{"formula": "MgS2Se2Zn3", "sg": "P3m1, no. 156", "case": "(11-20) facet, 10.0 Å thick film", "xc": "DFT-PBE", "VBM depth below vacuum [eV]": 5.9}
{"formula": "SrZn2N2", "sg": "P-3m1", "case": "(11-20) surface, 7.1 Å film", "xc": "r2SCAN+D4", "VBM depth below vacuum [eV]": 3.4}
{"formula": "Al2S3", "sg": "R-3c, no. 167", "case": "(0001) facet, 8.2 Å thick film", "xc": "DFT (r2SCAN)", "VBM depth below vacuum [eV]": 7.4}
{"formula": "Ge3Sn", "sg": "R3m, no. 160", "case": "(11-20) facet, 4.2 Å thick hydrogen-passivated film", "xc": "DFT-PBE", "VBM depth below vacuum [eV]": 5.0}
{"formula": "SnO", "case": "sheet", "xc": "hybrid DFT (HSE06)", "remark": "doubtful: the cells may differ in a second way, such as a distortion that only some of them made, so their differences needn't come from the stated change", "VBM depth below vacuum [eV]": 5.9}
{"formula": "ZrSSe", "sg": "P3m1", "case": "sheet, 3 layers", "xc": "DFT (r2SCAN)", "remark": "doubtful", "VBM depth below vacuum [eV]": 6.1}
{"formula": "sinoite (N2OSi2)", "case": "(010) facet, 8.3 Å thick film", "xc": "DFT-PBE", "VBM depth below vacuum [eV]": 6.5}
{"formula": "As4Ga5P", "sg": "R3m, no. 160", "case": "(11-20) facet, 4.0 Å thick film", "xc": "DFT (LDA)", "VBM depth below vacuum [eV]": 5.3}